[HSE06 ΔSCF on r2SCAN+rVV10 geometries] bare monoclinic ZrO2(-111), surface O atom (bonded to 2 Zr, and to C of the adsorbate; 0.1 Å above the adsorbate-free surface's top heavy atom) beside intact adsorbed hexafluorobutadiene, coverage 0.75 per nm² (remark: its lab check passed, but had no case like this; at best metastable, as a reacted form is lower): O 1s core-level binding energy (CLBE, from the surface's pre-adsorption vacuum level, aligned to one measured peak) = 537.15 eV, O 1s binding energy shift relative to the substrate peak = 1.98 eV
[r2SCAN ΔSCF] TiN(111)–amorphous HfO₂–TiN(111) junction with O added at an areal density of 5.2 nm⁻², O atom (bonded to 3 Hf at 2.02 to 2.17 Å; 3.8 Å into the amorphous HfO2 from the electrode's outer plane) in a stack (remark: atoms' shifts narrowly missed their lab check; one small model of the interface; the stack has a lower, rebuilt form; the oxide's binding energies are probably too high): O 1s core-electron binding energy (CEBE) from the Fermi level, with one-line calibration to experiment = 531.60 eV